DFT results

We ran Boltzmann equation in PET-MAD, on a structure that the potential relaxed and DFT didn't on KAuO2 [No. 47] (temperature: 300) and found that its directionally averaged lattice contribution to the thermal conductivity at 300 K (MLFF + BTE) is 10.52 W/m-K, its BTE-calculated κ_latt in the direction of easiest heat flow at 300 K (ML interatomic potential) is 26.58 W/m-K, its lattice thermal conductivity along the least conductive direction at 300 K (BTE, machine-learned potential) is 2.28 W/m-K, its max-to-min anisotropy ratio of the phonon thermal conductivity at 300 K from BTE calculations with a machine-learned force field is 11.67, its isotropic average of κl at 300 K in the absence of isotopic disorder (MLFF-based Boltzmann transport calculation) is 10.57 W/m-K and its average phonon linewidth as a percentage of frequency at 300 K from a BTE calculation with a machine learning potential (MLP) is 2.28 %.

We ran Boltzmann equation in PET-MAD, on a structure that the potential relaxed and DFT didn't on Ca2Pt3O8 [No. 166] (temperature: 300) and found that its directionally averaged lattice contribution to the thermal conductivity at 300 K (MLFF + BTE) is 21.54 W/m-K, its BTE-calculated κ_latt in the direction of easiest heat flow at 300 K (ML interatomic potential) is 25.69 W/m-K, its lattice thermal conductivity along the least conductive direction at 300 K (BTE, machine-learned potential) is 13.25 W/m-K, its max-to-min anisotropy ratio of the phonon thermal conductivity at 300 K from BTE calculations with a machine-learned force field is 1.94, its isotropic average of κl at 300 K in the absence of isotopic disorder (MLFF-based Boltzmann transport calculation) is 21.75 W/m-K and its average phonon linewidth as a percentage of frequency at 300 K from a BTE calculation with a machine learning potential (MLP) is 0.76 %.

When Ba3Hf2O7 [No. 139] (temperature: 300) is calculated with Boltzmann equation in PET-MAD, on a structure that the potential relaxed and DFT didn't, the directionally averaged lattice contribution to the thermal conductivity at 300 K (MLFF + BTE) is 4.70 W/m-K, the BTE-calculated κ_latt in the direction of easiest heat flow at 300 K (ML interatomic potential) is 5.57 W/m-K, the lattice thermal conductivity along the least conductive direction at 300 K (BTE, machine-learned potential) is 2.95 W/m-K, the max-to-min anisotropy ratio of the phonon thermal conductivity at 300 K from BTE calculations with a machine-learned force field is 1.89, the isotropic average of κl at 300 K in the absence of isotopic disorder (MLFF-based Boltzmann transport calculation) is 4.71 W/m-K and the average phonon linewidth as a percentage of frequency at 300 K from a BTE calculation with a machine learning potential (MLP) is 2.42 %.

We ran Boltzmann equation in PET-MAD, on a structure that the potential relaxed and DFT didn't on Ag4Co3IrO8 [No. 166] (temperature: 300, grain: 50) and found that its directionally averaged lattice contribution to the thermal conductivity at 300 K (MLFF + BTE) is 24.29 W/m-K, its BTE-calculated κ_latt in the direction of easiest heat flow at 300 K (ML interatomic potential) is 25.69 W/m-K, its lattice thermal conductivity along the least conductive direction at 300 K (BTE, machine-learned potential) is 21.51 W/m-K, its max-to-min anisotropy ratio of the phonon thermal conductivity at 300 K from BTE calculations with a machine-learned force field is 1.19, its isotropic average of κl at 300 K in the absence of isotopic disorder (MLFF-based Boltzmann transport calculation) is 24.80 W/m-K and its average phonon linewidth as a percentage of frequency at 300 K from a BTE calculation with a machine learning potential (MLP) is 0.56 %.

Experiment gives ZnGeP2 (I-42d) a thermal conductivity of 36 W/(m K) (chalcopyrite, single crystal). When chalcopyrite ZnGeP2 [I-42d] (temperature: 300) is calculated with Boltzmann equation in PET-MAD, on a structure that the potential relaxed and DFT didn't, the directionally averaged lattice contribution to the thermal conductivity at 300 K (MLFF + BTE) is 39.69 W/m-K, the BTE-calculated κ_latt in the direction of easiest heat flow at 300 K (ML interatomic potential) is 40.01 W/m-K, the lattice thermal conductivity along the least conductive direction at 300 K (BTE, machine-learned potential) is 39.06 W/m-K, the max-to-min anisotropy ratio of the phonon thermal conductivity at 300 K from BTE calculations with a machine-learned force field is 1.02, the isotropic average of κl at 300 K in the absence of isotopic disorder (MLFF-based Boltzmann transport calculation) is 43.29 W/m-K and the average phonon linewidth as a percentage of frequency at 300 K from a BTE calculation with a machine learning potential (MLP) is 0.82 %.

We ran Boltzmann equation in PET-MAD, on a structure that the potential relaxed and DFT didn't on Na3MgHgSbO6 [No. 5] (temperature: 300) and found that its directionally averaged lattice contribution to the thermal conductivity at 300 K (MLFF + BTE) is 1.92 W/m-K, its BTE-calculated κ_latt in the direction of easiest heat flow at 300 K (ML interatomic potential) is 2.37 W/m-K, its lattice thermal conductivity along the least conductive direction at 300 K (BTE, machine-learned potential) is 1.42 W/m-K, its max-to-min anisotropy ratio of the phonon thermal conductivity at 300 K from BTE calculations with a machine-learned force field is 1.67, its isotropic average of κl at 300 K in the absence of isotopic disorder (MLFF-based Boltzmann transport calculation) is 1.93 W/m-K and its average phonon linewidth as a percentage of frequency at 300 K from a BTE calculation with a machine learning potential (MLP) is 3.99 %.

When ZnBeTe2 [No. 31] (temperature: 300) is calculated with Boltzmann equation in PET-MAD, on a structure that the potential relaxed and DFT didn't, the directionally averaged lattice contribution to the thermal conductivity at 300 K (MLFF + BTE) is 20.46 W/m-K, the BTE-calculated κ_latt in the direction of easiest heat flow at 300 K (ML interatomic potential) is 21.56 W/m-K, the lattice thermal conductivity along the least conductive direction at 300 K (BTE, machine-learned potential) is 19.86 W/m-K, the max-to-min anisotropy ratio of the phonon thermal conductivity at 300 K from BTE calculations with a machine-learned force field is 1.09, the isotropic average of κl at 300 K in the absence of isotopic disorder (MLFF-based Boltzmann transport calculation) is 21.68 W/m-K and the average phonon linewidth as a percentage of frequency at 300 K from a BTE calculation with a machine learning potential (MLP) is 0.68 %.

We ran Boltzmann equation in PET-MAD, on a structure that the potential relaxed and DFT didn't on MgHgAu4O8 [P2/c] (temperature: 300) and found that its directionally averaged lattice contribution to the thermal conductivity at 300 K (MLFF + BTE) is 2.12 W/m-K, its BTE-calculated κ_latt in the direction of easiest heat flow at 300 K (ML interatomic potential) is 2.21 W/m-K, its lattice thermal conductivity along the least conductive direction at 300 K (BTE, machine-learned potential) is 2.06 W/m-K, its max-to-min anisotropy ratio of the phonon thermal conductivity at 300 K from BTE calculations with a machine-learned force field is 1.08, its isotropic average of κl at 300 K in the absence of isotopic disorder (MLFF-based Boltzmann transport calculation) is 2.13 W/m-K and its average phonon linewidth as a percentage of frequency at 300 K from a BTE calculation with a machine learning potential (MLP) is 3.43 %.

When ZnNi3O4 [No. 221] (temperature: 300) is calculated with Boltzmann equation in PET-OMat, on a structure that the potential relaxed and DFT didn't, the directionally averaged lattice contribution to the thermal conductivity at 300 K (MLFF + BTE) is 23.10 W/m-K, the BTE-calculated κ_latt in the direction of easiest heat flow at 300 K (ML interatomic potential) is 23.10 W/m-K, the lattice thermal conductivity along the least conductive direction at 300 K (BTE, machine-learned potential) is 23.10 W/m-K, the max-to-min anisotropy ratio of the phonon thermal conductivity at 300 K from BTE calculations with a machine-learned force field is 1.00, the isotropic average of κl at 300 K in the absence of isotopic disorder (MLFF-based Boltzmann transport calculation) is 23.46 W/m-K and the average phonon linewidth as a percentage of frequency at 300 K from a BTE calculation with a machine learning potential (MLP) is 3.20 %.

When Sr3Nb3Mo4S14F3 [No. 174] (temperature: 300) is calculated with Boltzmann equation in PET-MAD, on a structure that the potential relaxed and DFT didn't, the directionally averaged lattice contribution to the thermal conductivity at 300 K (MLFF + BTE) is 2.83 W/m-K, the BTE-calculated κ_latt in the direction of easiest heat flow at 300 K (ML interatomic potential) is 4.02 W/m-K, the lattice thermal conductivity along the least conductive direction at 300 K (BTE, machine-learned potential) is 0.46 W/m-K, the max-to-min anisotropy ratio of the phonon thermal conductivity at 300 K from BTE calculations with a machine-learned force field is 8.66, the isotropic average of κl at 300 K in the absence of isotopic disorder (MLFF-based Boltzmann transport calculation) is 3.12 W/m-K and the average phonon linewidth as a percentage of frequency at 300 K from a BTE calculation with a machine learning potential (MLP) is 1.53 %.

We ran Boltzmann equation in PET-MAD, on a structure that the potential relaxed and DFT didn't on PtS [No. 131] (temperature: 300) and found that its directionally averaged lattice contribution to the thermal conductivity at 300 K (MLFF + BTE) is 59.95 W/m-K, its BTE-calculated κ_latt in the direction of easiest heat flow at 300 K (ML interatomic potential) is 62.73 W/m-K, its lattice thermal conductivity along the least conductive direction at 300 K (BTE, machine-learned potential) is 54.39 W/m-K, its max-to-min anisotropy ratio of the phonon thermal conductivity at 300 K from BTE calculations with a machine-learned force field is 1.15, its isotropic average of κl at 300 K in the absence of isotopic disorder (MLFF-based Boltzmann transport calculation) is 62.23 W/m-K and its average phonon linewidth as a percentage of frequency at 300 K from a BTE calculation with a machine learning potential (MLP) is 0.30 %.

When MgTa2O6 [No. 136] (temperature: 300) is calculated with Boltzmann equation in PET-MAD, on a structure that the potential relaxed and DFT didn't, the directionally averaged lattice contribution to the thermal conductivity at 300 K (MLFF + BTE) is 3.79 W/m-K, the BTE-calculated κ_latt in the direction of easiest heat flow at 300 K (ML interatomic potential) is 3.93 W/m-K, the lattice thermal conductivity along the least conductive direction at 300 K (BTE, machine-learned potential) is 3.72 W/m-K, the max-to-min anisotropy ratio of the phonon thermal conductivity at 300 K from BTE calculations with a machine-learned force field is 1.06, the isotropic average of κl at 300 K in the absence of isotopic disorder (MLFF-based Boltzmann transport calculation) is 3.80 W/m-K and the average phonon linewidth as a percentage of frequency at 300 K from a BTE calculation with a machine learning potential (MLP) is 5.25 %.